Computed values

MnTe (space group F-43m), +1.5% biaxial strain in the (111) plane / PBEsol+SOC / DOS near E_F (about ±0.2 eV) 0.598 states/eV per atom / maximum spin magnetic moment on a single atom 4.276 μ_B / largest magnitude of the atomic orbital moment μ_L 0.029 μ_B [observed: unstrained MnTe (NiAs type, P63/mmc): ordered moment = 5 μB (for Mn)]
Zn3PrBi2 (space group P-3m1) / DFT-PBEsol / DOS near E_F (about ±0.2 eV) 1.558 states/eV per atom / spin polarization ratio near the Fermi energy 78.64 % / maximum spin magnetic moment on a single atom 2.114 μ_B
Mn3Fe2Co2 (space group R3m), +1% biaxial strain in the (0001) plane, other dimensions held / r²SCAN+rVV10 / DOS near E_F (about ±0.2 eV) 1.454 states/eV per atom
Ti2CrRuN4 (space group P-6m2) / LAK / DOS near E_F (about ±0.2 eV) 0.596 states/eV per atom